Computed values

When N on the Se site in antimonselite (Sb2Se3) (4c Wyckoff site, 3 Sb neighbors, mean distance 2.87 Å) is calculated with DD-RSH-CAM, the distance from the N atom to its nearest neighbour, Sb (charge -1) is 2.09 Å and the displacement of the N atom from the lattice site (charge -1) is 0.82 Å.